First-principles data

SnReS4 in P-6m2 | LDA | density of states within about 0.2 eV of the Fermi level 0.378 states/eV per atom
rock salt TiN, (001) biaxial strain, ε = +2% | LDA | density of states within about 0.2 eV of the Fermi level 0.416 states/eV per atom | mean Fermi velocity 7.097 10⁵ m/s | energy relative to the unstrained cell 16.22 meV/atom | mean in-plane stress, positive in tension 13.89 GPa
Ag3Sb in Pm-3m | PW91 | density of states within about 0.2 eV of the Fermi level 0.288 states/eV per atom
orthorhombic Hg1 Mn2 S1 Se2 in Imm2, no. 44 | PBE (remark: doubtful) | density of states within about 0.2 eV of the Fermi level 0.066 states/eV per atom | spin polarisation near the Fermi level 1.17 %
tetragonal Cu1 O2 Sn1 in P4mm, no. 99, (001) biaxial strain, ε = -1.5% | rev-vdW-DF2 (remark: doubtful) | density of states within about 0.2 eV of the Fermi level 0.310 states/eV per atom | mean Fermi velocity 4.161 10⁵ m/s
tetragonal B2 C2 La1 in P4/mbm, no. 127, +1.5% [110] uniaxial strain | vdW-DF-cx | density of states within about 0.2 eV of the Fermi level 0.197 states/eV per atom
tetragonal Ir1 Mn1 Ti2 in P4/mmm, no. 123 | PBEsol (remark: doubtful) | density of states within about 0.2 eV of the Fermi level 0.212 states/eV per atom
rhombohedral Mo1 W4 in R-3m, no. 166 | rSCAN | density of states within about 0.2 eV of the Fermi level 0.414 states/eV per atom
trigonal Al2 C1 Ge1 Zn1 in P3m1, no. 156, at 16 GPa | PBEsol | density of states within about 0.2 eV of the Fermi level 0.319 states/eV per atom
rhombohedral Mo1 S2 in R-3m, no. 166 | r²SCAN+rVV10 | density of states within about 0.2 eV of the Fermi level 0.384 states/eV per atom | energy relative to the R3m structure 288.7 meV/atom
CoCuSn2 in Pmn21 | PBEsol | density of states within about 0.2 eV of the Fermi level 0.506 states/eV per atom
cubic Mo1 Ti1 in Pm-3m, no. 221 | PBEsol | density of states within about 0.2 eV of the Fermi level 1.671 states/eV per atom | mean Fermi velocity 4.372 10⁵ m/s | energy relative to the C2/m structure -125.5 meV/atom
beta-SrSi2 in I41/amd, +3% biaxial strain in the (110) plane, other dimensions held | PBE | density of states within about 0.2 eV of the Fermi level 0.338 states/eV per atom | energy relative to the unstrained cell 17.24 meV/atom | mean in-plane stress, positive in tension 3.742 GPa
monoclinic Au1 Cu3 Sn4 in C2/m, no. 12, (001) biaxial strain, ε = -2.25% | PBEsol | density of states within about 0.2 eV of the Fermi level 0.310 states/eV per atom | energy relative to the unstrained cell 10.55 meV/atom
trigonal C1 Cd1 Si1 Te1 in P3m1, no. 156 | PBEsol | density of states within about 0.2 eV of the Fermi level 0.278 states/eV per atom | mean Fermi velocity 3.370 10⁵ m/s
delta-AuSn | r2SCAN | density of states within about 0.2 eV of the Fermi level 0.314 states/eV per atom | mean Fermi velocity 12.02 10⁵ m/s
Br2 La1 Zr1, 2D sheet, +2.4% in-plane biaxial strain | PBE | density of states within about 0.2 eV of the Fermi level 1.202 states/eV per atom | energy relative to the unstrained cell 7.426 meV/atom | mean in-plane stress, positive in tension 1.557 N/m
B27-TiB, biaxially strained by +3% in the (100) plane, cell otherwise fixed | PBE | density of states within about 0.2 eV of the Fermi level 0.565 states/eV per atom | mean in-plane stress, positive in tension 13.63 GPa
SbBN2 in P-6m2 | rev-vdW-DF2 | density of states within about 0.2 eV of the Fermi level 0.422 states/eV per atom
tetragonal Mg1 P2 S1 Zn3 in P4/mmm, no. 123 | PBE | density of states within about 0.2 eV of the Fermi level 0.363 states/eV per atom
ZrTaTi2Si4 in Pmmm, -1.2% biaxial strain in the (100) plane | PBEsol | density of states within about 0.2 eV of the Fermi level 0.529 states/eV per atom | energy relative to the unstrained cell 3.325 meV/atom | mean in-plane stress, positive in tension -2.599 GPa
ZrSnS3Se in P3m1, on the lattice of VSnS3Se | PBE+rVV10L | density of states within about 0.2 eV of the Fermi level 0.087 states/eV per atom
orthorhombic Cu3 Mn1 in Pmmm, no. 47, at the lattice parameters of Cu3Zn | PBEsol | density of states within about 0.2 eV of the Fermi level 0.565 states/eV per atom | mean Fermi velocity 4.570 10⁵ m/s | spin polarisation near the Fermi level -47.24 % | largest spin moment on one atom 3.225 μB
RbC8 in P6/mmm, +1% biaxial strain in the (0001) plane | PBEsol | density of states within about 0.2 eV of the Fermi level 0.235 states/eV per atom | mean in-plane stress, positive in tension 6.325 GPa